{"compound": "CdHg2ZnTe2S2", "space_group": "Cm", "method": "HSE06", "heat of formation [eV atom⁻¹]": -0.4}